Formula	Symmetry	Theory	Formation energy [eV atom⁻¹]
RhCuPt3	I4mm	DFT (PBEsol)	0.02